Calculated properties

| Compound | Space group | System | Functional | Remark | net magnetization [μ_B/atom] |
|---|---|---|---|---|---|
| Hf₅NbFe₄ (110) surface | P4/mmm | 6.6 Å thick | HSE | - | 0.44 |
| Mn2Pd3 | I4/mmm | (001) surface, 15.5 Å film | LDA | not the ground state | 1.78 |
| ErMn2Si2 | I4/mmm | - | HSE | - | 1.84 |
| Pt₂Pd₂Ni₅ (100) surface | C2/m | 5.2 Å thick | GGA-PBEsol | - | 0.54 |